First-principles data

Within hybrid DFT (HSE06), F₈Mo₃O₈W (Imm2, No. 44) (remark: doubtful: it includes the strain energy of another functional's geometry) is found to have a mixing energy relative to WO₂F₂ and MoO₂F₂ in the Cmcm structure of 3.666 meV per atom. Within rev-vdW-DF2, F₄MoO₄W (C2/m, No. 12) is found to have a mixing energy relative to WO₂F₂ and MoO₂F₂ in the Cmcm structure of 6.053 meV per atom.